crystal; space group; theory; remark; energy of mixing ΔE_mix (reference states: PbS and PbSe, both in space group Fm-3m) [meV atom⁻¹]
Pb2 S1 Se1; P4/mmm; TPSS; doubtful: the cell and its end members may not have kept one structure; 13.59
Pb4 S1 Se3; Pm-3m; GGA-PBEsol; doubtful: the cell and its end members may not have kept one structure; 9.529